compound & space group & system & functional & remark & ΔE$_{sub}$ [eV] \\
\hline
Ba$_{2}$SrSeO$_{6}$ & Fm-3m & substitutional arsenic impurity at the oxygen site, 1 in 24 & DFT-PBEsol & - & 6.88 \\
CaTaAs$_{2}$ & R-3m & substitutional lanthanum impurity at the calcium site, 1 in 7 & SOGGA11 & doubtful: it includes the strain energy of another functional's geometry & -0.90 \\
AgIn$_{5}$S$_{4}$Se$_{4}$ & P-42m & substitutional zirconium impurity at the indium site (next to 2 S and 2 Se), 1 in 10 & MS1 & doubtful: it includes the strain energy of another functional's geometry & -1.21 \\
ZrCo$_{3}$B$_{2}$ & R-3m & substitutional hafnium impurity at the zirconium site (site 1 of 2), 1 in 6 & PET-MAD-S 1.6 (machine-learned potential) & - & -0.07 \\
HfZrAsP & P6$_{3}$mc & substitutional chlorine impurity at the phosphorus site, 1 in 8 & DFT-PBEsol & - & 2.00 \\
D88 Ti$_{5}$Si$_{3}$ & - & substitutional sodium impurity at the titanium site (15-fold site), 1 in 20 & DFT-HSE06 & - & 3.21 \\
NiAg7 & Fm-3m & Mg substituting for Ag (next to 12 Ag), 1 in 28 & DFT-HSE06 & doubtful: it includes the strain energy of another functional's geometry & -0.65 \\
Sr4Zn3Si & Pmm2 & Al substituting for Zn (site 1 of 3), 1 in 12 & DFT-r2SCAN & - & 0.03 \\
AsSe$_{2}$ & C2/m & substitutional bismuth impurity at the selenium site (next to 1 Se), 1 in 24 & r2SCAN+D3(BJ) & - & 0.51 \\
CaLa$_{5}$ & P4/mmm & substitutional hafnium impurity at the calcium site, 1 in 4 & r2SCAN+SOC & - & 1.07 \\
K$_{2}$AuBi & Cmcm & substitutional germanium impurity at the bismuth site, 1 in 8 & DFT-HSE06 & - & 1.25 \\
beta-ZnMoO$_{4}$ & - & substitutional germanium impurity at the molybdenum site, 1 in 4 & DFT-r2SCAN & - & 5.70 \\
Ga$_{7}$P$_{3}$Sb$_{4}$ & Cm & substitutional cadmium impurity at the gallium site (site 1 of 7), 1 in 21 & PET-OMAD-S (machine-learned potential) & - & 0.76 \\
GdCoSi$_{3}$ & I4mm & substitutional bismuth impurity at the silicon site (5-fold site), 1 in 15 & DFT-r2SCAN & - & 2.13 \\
PbTi3O7 & P21/m & Sb substituting for Ti (site 3 of 3), 1 in 12 & r2SCAN+rVV10 & doubtful: it includes the strain energy of another functional's geometry & 6.86 \\
CaCuBN & P4/nmm & substitutional cadmium impurity at the calcium site, 1 in 8 & DFT-r2SCAN & - & 3.89 \\